WS3 (space group P4/nmm) by PET-OMat-S (machine-learned potential) -> ΔE relative to P6/mmm -32.96 meV atom⁻¹